Calculated properties

bare Cu(111) vs. a-HfO<sub>2</sub> (6.7 OH/nm²), initial uptake of HfI4 after the inhibitor acetylacetone (enol) (100 Pa; a full layer wherever it stays), precursor gas at 10 Pa
functional: transition-state theory on optB88-vdW//r2SCAN+rVV10 (no better than guessing on published processes)
remark: r2SCAN+rVV10 missed its lab check on sticking probabilities; first steps on ideal surfaces, not a film's selectivity; one patch of a glass that a learned potential made; this approach missed its lab check on selectivity; uptake on Cu(111) is rough; uptake on HfO2 is rough
log10 of the ratio of the uptake rate on Cu(111) to that on HfO<sub>2</sub> at 150 °C: 10.2
log10 of the ratio of the uptake rate on Cu(111) to that on HfO<sub>2</sub> at 250 °C: 9.3
log10 of the ratio of the uptake rate on Cu(111) to that on HfO<sub>2</sub> at 350 °C: 7.8